First-principles data

At the DFT (r2SCAN) level, Ba2Re2O9 (No. 62) shows a Debye-averaged speed of sound of 1.76 km s⁻¹, a longitudinal sound velocity along the fastest direction of 3.45 km s⁻¹, a min. single-crystal sound speed (all directions) of 1.34 km s⁻¹, an acoustic impedance Z (polycrystal) of 17.7 MRayl and an amorphous limit of the lattice thermal conductivity at 300 K from the Cahill model of 0.51 W/m·K.